Computed values

PBEsol ΔSCF on r2SCAN geometries gives Y on Hf's site next to interstitial Cu in monoclinic HfO2 in P21/c (charge 0, atom: Y with 7 O at 2.17 to 2.33 Å, part of the defect) (remark: such values missed their lab check, which had only other elements) an Y 3d core-level shift with respect to Y_Hf in the -1 charge state of 0.34 eV.